{"compound": "Pa3Ge", "space_group": "Pm-3m", "method": "r2SCAN", "theoretical band gap [eV]": 0.0}
{"compound": "ZrCoGa(30-32)", "space_group": "P-62m", "method": "r2SCAN", "surface energy [J/m²]": 2.0}